{"formula": "MnFeSe2", "sg": "P-3m1, trigonal", "xc": "DFT (PBE)", "a [angstrom]": 3.808, "unit cell dimension c [angstrom]": 5.295, "crystallographic density Dx [g cm⁻³]": 6.712, "avg. NN distance rNN [angstrom]": 2.523, "smallest first-neighbour distance of manganese [angstrom]": 2.647, "maximum first-shell Mn–neighbour separation r_max [angstrom]": 2.659}
{"formula": "Y4Mn9O17", "sg": "P1, triclinic", "xc": "PBE+U", "a [angstrom]": 6.186, "cell length b [angstrom]": 6.230, "unit cell dimension c [angstrom]": 11.33}